- PtTe₅ (space group Cmmm, No. 65): PBEsol (remark: without LO-TO splitting) top zone-centre optical mode 166 cm-1
- Hf2SnSSe5 (space group Cm): SevenNet-0+D3(BJ) (machine-learned potential) (remark: without LO-TO splitting) top zone-centre optical mode 275 cm-1
- Sc₄Rh₂CoPd (space group R3̄m, No. 166): PET-OMat-S (machine-learned potential) (remark: without LO-TO splitting) top zone-centre optical mode 259 cm-1
- Al₃As₂Sb (space group P6₃mc, No. 186): PBEsol (remark: without LO-TO splitting) top zone-centre optical mode 375 cm-1
- MgZrRh (space group Pnma, No. 62): PET-MAD-S 1.6 (machine-learned potential) (remark: without LO-TO splitting) top zone-centre optical mode 367 cm-1
- Au₄Cu (space group I4/mmm, No. 139): PBEsol (remark: without LO-TO splitting) top zone-centre optical mode 201 cm-1
- Hf₅Fe₄Cu (space group P4/mmm, No. 123): PET-OMat-S (machine-learned potential) (remark: without LO-TO splitting) top zone-centre optical mode 235 cm-1
- InAuZrTe3 (space group P21/m): SevenNet-l3i5 (machine-learned potential) (remark: doubtful: it relaxed to a cell whose proportions differ from the given one's by over 8%; without LO-TO splitting) top zone-centre optical mode 182 cm-1